Computed values

C₄HfNb₃ (C2/m)
functional: DFT-r2SCAN
volume per atom: 11.5 A^3/atom

GaRh₄Si₃ (Pm)
functional: DFT-r2SCAN
volume per atom: 13.8 A^3/atom